DFT results

Task: estimate the r2SCAN+rVV10 result for a (150) slab of Ba₂InN (Cmcm, No. 63).
Answer: surface energy 0.45 J/m2

Q: What does r²SCAN give for a (017) slab of Tm₃Cu₄Si₄ (Immm, No. 71) (remark: on (017), with the saddle 0.28 eV below the gas)?
A: The barrier to splitting gaseous NH3 in r2SCAN is 0.00 eV.

Q: What does r²SCAN give for orthorhombic CsCaI3 (Pnma)?
A: The formation energy is -1.85 eV/atom.

Task: estimate the GGA-PBE result for a (100) slab of Th3P4-type Pa₃As₄.
Answer: surface energy 1.17 J/m2

Task: estimate the HSE (33% exact exchange) defect energies in mass action result for Na-doped SnS (10^18.6 cm⁻³) grown at 300 °C with an anion share of 1 (remark: an upper limit).
Answer: log10 of the compensating charge per cm³ 12

Task: estimate the r²SCAN result for Ni₅Al₄Si₆ (I4̄, No. 82) (no spin).
Answer: density 4.67 g/cm³, cohesive energy 4.89 eV/atom and states at Fermi level 0.273 per eV per atom

Q: What does r²SCAN give for Y₂Pd₂In (P4/mbm, No. 127)?
A: The formation energy is -0.92 eV/atom.

Task: estimate the r²SCAN result for Li₃AgO₂ (Ibam, No. 72).
Answer: computed least direct gap 2.35 eV

Q: What does r²SCAN give for Nb₅P₄ (I4/m, No. 87)?
A: The density is 6.07 g/cm³, the energy above competing phases is 179 meV/atom, the cohesive energy is 5.95 eV/atom and the states at Fermi level is 0.37 per eV per atom.

Q: What does r²SCAN give for Hᵢ in Ni₉Si₄B₂ (I4̄2m, No. 121)?
A: The binding energy of one added H atom is -0.76 eV, the volume that one added H atom takes up is 2.9 Å³ and the change of the cell's net moment with one H atom added is 0.00 μB.

Task: estimate the RPBE against the same structure result for NaCl-type tin monoarsenide (compare: structure).
Answer: energy in RPBE above the lower structure in its try's report 60 meV per atom

Q: What does r²SCAN give for a (101̄3) slab of Ni₂ZrAl (P6₃/mmc, No. 194) (no spin)?
A: The surface energy is 2.08 J/m2.